crystal, case, theory, remark, result
non-crystalline InGaZnO4 formed by cooling at 270 kelvin per picosecond, "O atom (bonded to 1 In and 2 Ga; 3.05 Å from the defect) at interstitial H (charge -1; as a hydroxyl; nearest metals In at 2.6 Å, In at 2.7 Å, Ga at 2.8 Å, In at 2.8 Å and In at 3.0 Å)", LAK on r2SCAN geometries, "such values missed their lab check; a learned potential made the glass; metals trap two of the electrons, and in HSE06 such forms are almost never as stable as charge +1; includes a lasting rearrangement of the glass", C_Q(¹⁷O) 4.70 MHz
amorphous In-Ga oxide (In:Ga = 3:1), "O atom (bonded to 3 In and 1 Ga at 1.82 to 2.28 Å), defect-free, quenched sample 2", DFT-r2SCAN, such values missed their lab check; a learned potential made the glass, C_Q(¹⁷O) 2.75 MHz; quadrupolar asymmetry parameter ηQ 0.17
amorphous oxide with a metal composition of In:Ga:Zn = 5:1:6, "O atom (bonded to 1 In and 3 Zn; to 3 Zn without the defect; 2.62 Å from the defect) at interstitial H (charge -1; as H on metal; nearest metals Zn at 1.7 Å, In at 2.0 Å, In at 2.6 Å, Zn at 3.0 Å and Ga at 3.1 Å)", DFT-r2SCAN, such values missed their lab check; a learned potential made the glass; usually not the lowest form at this charge, C_Q(¹⁷O) -1.57 MHz; quadrupolar asymmetry parameter ηQ 0.88
amorphous oxide with a metal composition of In:Ga:Zn = 2:2:1, "O atom (bonded to 2 In and 1 Ga at 1.82 to 2.17 Å), defect-free, melt-quenched sample 7", LAK on r2SCAN geometries, such values missed their lab check; a learned potential made the glass, C_Q(¹⁷O) 4.26 MHz
amorphous-phase In2O3, "O atom (bonded to 3 In at 2.06 to 2.21 Å), defect-free, melt-quenched sample 4", LAK on r2SCAN geometries, such values missed their lab check; a learned potential made the glass, C_Q(¹⁷O) 4.28 MHz
amorphous-phase Ga2O3, "O atom (bonded to 3 Ga; 3.35 Å from the defect) at interstitial H (charge -1; as a hydroxyl; nearest metals Ga at 2.2 Å, Ga at 2.7 Å, Ga at 3.0 Å, Ga at 3.2 Å and Ga at 3.3 Å)", LAK on r2SCAN geometries, "such values missed their lab check; a learned potential made the glass; metals trap two of the electrons, and in HSE06 such forms are almost never as stable as charge +1; includes a lasting rearrangement of the glass", C_Q(¹⁷O) 4.28 MHz
amorphous oxide with a metal composition of In:Ga:Zn = 1:3:2, "O atom (bonded to 1 In, 1 Ga and 1 Zn; 3.92 Å from the defect) at interstitial H (charge -1; as H on metal; nearest metals Zn at 1.8 Å, In at 1.8 Å, Ga at 2.6 Å, Zn at 2.9 Å and Zn at 3.0 Å)", DFT-r2SCAN, "such values missed their lab check; a learned potential made the glass; usually not the lowest form at this charge; the sign means little, as η is near 1", C_Q(¹⁷O) 4.21 MHz; quadrupolar asymmetry parameter ηQ 1
amorphous oxide with a metal composition of In:Ga:Zn = 1:3:6, "O atom (bonded to 1 In, 1 Ga and 2 Zn; 2.63 Å from the defect) at an O vacancy (charge 0; the missing O was bonded to 1 Ga and 3 Zn; nearest metals Zn at 1.5 Å, Ga at 1.5 Å, Zn at 2.0 Å, Zn at 2.3 Å and Zn at 3.4 Å)", HSE06 on r2SCAN geometries, such values missed their lab check; a learned potential made the glass, C_Q(¹⁷O) -3.04 MHz